Computed values

AlGaHgTe₂SSe (space group P1, #1) / HSE06 (remark: doubtful: it includes the strain energy of another functional's geometry) / energy of mixing from HgGaAlS3Se and HgGaAlTe3Se in the P1 structure 12.26 meV/atom